Mo1 Ni4 V1 (C2/m), (100) facet, slab thickness = 8.4 Å
functional: PBEsol
work function: 5.03 eV

ordered Mg₀.₄Cd₀.₄Hg₀.₂Se (C2)
functional: WC
remark: doubtful: it includes the strain energy of another functional's geometry
energy of formation: -0.74 eV per atom